Computed values

DFT (r2SCAN) gives In5CN4 in I4/m a density of states N(E) averaged over approximately EF ± 0.4 eV of 0.391 states/eV per atom.
AM05 gives the (101) surface plane of Ti3Mo2Zn in P4/mmm (t_film = 6.0 Å) a vacuum work function of 2.94 eV.